{"compound": "BaZnS2", "space_group": "Pnma", "method": "r²SCAN+rVV10 shifted to the HSE06 gap", "refractive index at long wavelengths": 2.28, "electronic permittivity": 5.20, "refractive index at 589 nm": 2.38, "birefringence at long wavelengths": 0.058, "birefringence at 589 nm": 0.058, "Abbe number": 17}